Calculated properties

When Ra3PbO (Pm-3m) is calculated with r2SCAN with spin-orbit coupling, the signed inversion gap at the r2SCAN level (positive if normal, negative if inverted) is -0.70 eV.
We ran r2SCAN with spin-orbit coupling on tetragonal indium monotelluride and found that its signed inversion gap at the r2SCAN level (positive if normal, negative if inverted) is 1.20 eV.
When KSnSb (R3̄m) is calculated with r2SCAN with spin-orbit coupling, the signed inversion gap at the r2SCAN level (positive if normal, negative if inverted) is 0.63 eV.
We ran r2SCAN with spin-orbit coupling on SrMg₂Bi₂ (P3̄m1) and found that its signed inversion gap at the r2SCAN level (positive if normal, negative if inverted) is 0.53 eV.
We ran r2SCAN with spin-orbit coupling on Na₂HgSn (Cmcm) and found that its signed inversion gap at the r2SCAN level (positive if normal, negative if inverted) is -0.47 eV.
When tellurantimony (antimony(III) telluride) is calculated with r2SCAN with spin-orbit coupling, the signed inversion gap at the r2SCAN level (positive if normal, negative if inverted) is -0.33 eV.
When Bi₂SnSe₄ (R3̄m) is calculated with r2SCAN with spin-orbit coupling, the signed inversion gap at the r2SCAN level (positive if normal, negative if inverted) is 0.11 eV.
When Bi₂PoTe₂ (P3̄m1) is calculated with r2SCAN with spin-orbit coupling, the signed inversion gap at the r2SCAN level (positive if normal, negative if inverted) is -0.26 eV.
We ran r2SCAN with spin-orbit coupling on CaHgSn (P6₃mc) and found that its signed inversion gap at the r2SCAN level (positive if normal, negative if inverted) is -1.06 eV.
When SnBiAsTe (P3̄m1) is calculated with r2SCAN with spin-orbit coupling, the signed inversion gap at the r2SCAN level (positive if normal, negative if inverted) is -0.09 eV.
We ran r2SCAN with spin-orbit coupling on SrBi₂Po₄ (R3̄m) and found that its signed inversion gap at the r2SCAN level (positive if normal, negative if inverted) is -0.60 eV.
We ran r2SCAN with spin-orbit coupling on Sb₂Po₂Se (R3̄m) and found that its signed inversion gap at the r2SCAN level (positive if normal, negative if inverted) is -0.84 eV.
We ran r2SCAN with spin-orbit coupling on HgPb2P2 (P-3m1) and found that its signed inversion gap at the r2SCAN level (positive if normal, negative if inverted) is 1.22 eV.
We ran r2SCAN with spin-orbit coupling on K₂ZnSn (Cmcm) and found that its signed inversion gap at the r2SCAN level (positive if normal, negative if inverted) is 0.75 eV.
When BiAuO2 (P21/m) is calculated with r2SCAN with spin-orbit coupling, the signed inversion gap at the r2SCAN level (positive if normal, negative if inverted) is 1.67 eV.
When ThCuSbO (P4/nmm) is calculated with r2SCAN with spin-orbit coupling, the signed inversion gap at the r2SCAN level (positive if normal, negative if inverted) is -0.29 eV.